Simulation summary

formula, case, method, remark, result
amorphous SiO2 surface bearing 4.1 OH per square nanometer, "etch step (*O)2SiF2 + CF4(g) → (*O)SiF3 + *OCF3 (CF4 breaking the Si-O back bond; once the site has reacted with 1 HF), at the Si that starts bonded to F at 1.57, F at 1.58, O at 1.60 and O at 1.61 Å, whose 1.61 Å bond breaks, 1.45 nm² cell", r2SCAN+rVV10, "one patch of a glass that a learned potential made; one site of one small amorphous model; the surface is metastable, as it has a lower form", length of the new Si-F bond in the product 1.56 Å; length of the new O-C bond in the product 1.34 Å
bcc-Mo Σ17(530)[001] STGB (solute: C), "interstitial, 3.46 solute atoms per nm²", r2SCAN + Landauer transport, this method missed its lab check on pure metals' clean boundaries; the solute changed the boundary's structure; may not be converged, specific resistance added to the clean boundary's -0.030 fΩ m²; specific resistance 0.831 fΩ m²; mean electron reflection probability 49.9 %; Landauer conductance per area 0.6009 ×10¹⁵ S/m²